DFT results

- amorphous InGaZnO_x (In/Ga/Zn molar ratio 4/2/3), Ga atom (bonded to 4 O; 3.19 Å from the defect) at interstitial H (charge -1; as H on metal; nearest metals Zn at 1.7 Å, Zn at 1.8 Å, In at 2.4 Å, In at 3.2 Å and Ga at 3.2 Å): r²SCAN (remark: not checked against measurements; a learned potential made the glass; usually not the lowest form at this charge; includes a lasting rearrangement of the glass; without the cell's charged background, about 0.2 eV higher per unit of positive charge; with the core hole its sign may differ) initial-state Ga 1s binding-energy shift (relative to its element's mean in the defect-free film) 0.24 eV, initial-state Ga 1s binding-energy shift (relative to the same atom without the defect) -0.03 eV
- monoclinic gallium(III) oxide, S substitutional on O neighboring the Ga self-interstitial (S_O–Gaᵢ), charge +1, on the Ga site with 6 O at 1.94 to 2.08 Å and the O site with 3 Ga at 1.84 to 1.94 Å, atom: S with 4 Ga at 2.25 to 2.31 Å and 3 O at 2.85 to 2.90 Å, part of the defect: r²SCAN ΔSCF (remark: such values missed their lab check, which had only other elements) core-level S 2p binding-energy shift (relative to S on O's site at charge 0) 0.71 eV, initial-state part of the S 2p shift (relative to S on O's site at charge 0) 0.73 eV, final-state (screening) part of the S 2p shift (relative to S on O's site at charge 0) -0.02 eV
- wurtzite zinc(II) oxide, N substitutional on O neighboring an O-site vacancy (NO–VO), charge 0, spin 1/2, about Cs symmetry, nucleus: O with 4 Zn at 1.94 to 1.99 Å, 1.94 Å from the atom with the most spin, mean of 2 alike, the higher in isotropic coupling's size of 2 such: HSE (remark: this charge is never the stable one) net p spin on the atom (in its PAW sphere) 0.018 electrons
- 2H-tungsten disulphide (P6₃/mmc), Li substitutional on W (LiW): r²SCAN+rVV10 with HSE06 band edges (remark: such peaks were too low in GaN) emission peak if radiative (hole capture at charge -2) 0.97 eV
- the gas-phase dissociative ionization e⁻ + PO2H → PO2⁺ + H + 2 e⁻: PBE0-D3(BJ)//ωB97X-D3(BJ) (remark: not checked against measurements) thermochemical threshold energy at 0 K 14.23 eV
- wurtzite Al₀.₆₇Sc₀.₃₃N doped with 8.33% B on the cation sites, -2% biaxially strained (0001) film, disorder represented by a single Al₂₈Sc₁₆B₄N₄₈ SQS, concerted polarization flip through the flat-layered hexagonal structure: GGA-PBEsol (remark: the same calculation in r2SCAN+rVV10 missed its lab check; real films switch at far lower fields) intrinsic coercive field from the path's steepest slope (forward) 22.9 MV/cm, intrinsic coercive field from the path's steepest slope (backward) 38.6 MV/cm
- gaseous Sn(tBu)(NMe2)2, name: (tert-butyl)bis(dimethylamido)tin: ωB97M-V//ωB97X-D3(BJ) Sn 5p share of the orbital emptied by vertical ionization 34 %, N 2p share of the orbital emptied by vertical ionization 26 %, C 2p share of the orbital emptied by vertical ionization 14 %, Sn 5s share of the orbital emptied by vertical ionization 14 %, H 1s share of the orbital emptied by vertical ionization 8 %, root-mean-square radius of the orbital emptied by vertical ionization 2.3 Å
- Si vacancy near the interface of SiO2 on Si(001) under 1.5% biaxial tension, 2.1 Å into the Si from interface 1, Si coordination 4: HISS (remark: one site in one model; one charge is only metastable; the defect moves or rebonds away from this site; includes a wider rearrangement of the stack; a lower state of another sort isn't counted; the same calculation in HSE06 missed its lab check) transition level above valence band of Si (0/-1) 1.24 eV, transition level above valence band of Si (-1/-2) 1.55 eV